LiTiRuSb (F4̄3m) by r2SCAN → total magnetic moment per atom 0.00 μB per atom
KLiHfF₆ (P4/nmm) by r2SCAN → theoretical energy gap 8.28 eV
Co2B (I4/mcm) by PBE → mass per unit volume 8.19 g/cm³, energy relative to competing phases 21 meV atom⁻¹, E_coh per atom 5.67 eV per atom, DOS at the Fermi level 0.97 per eV per atom; vs experimental value: density = 8100 kg/m³
FeTaO₄ (P2/c) by a test of r2SCAN+U's magnetic order (no splitting calculated) → HSE06 mean altermagnetic band splitting 0.000 eV
NiBeB (Pnma) by r2SCAN → volume per atom 7.7 Å3/atom
Cu₃Fe₃Ge₂S₁₀ (P1) by r2SCAN → volume per atom 19.7 Å3/atom
KPdCrF₆ (F4̄3m) by HSE06 → total magnetic moment per atom 0.56 μB per atom
TiMnCo₂C (P4/mmm) by r2SCAN → E_form -0.28 eV per atom